Simulation summary

Fe8SbAs3 (I4mm) by r2SCAN+rVV10 -> net spin moment 1.82 μ_B/atom
SiSH2 (Cm, No. 8) by r2SCANh -> theoretical Eg 2.83 eV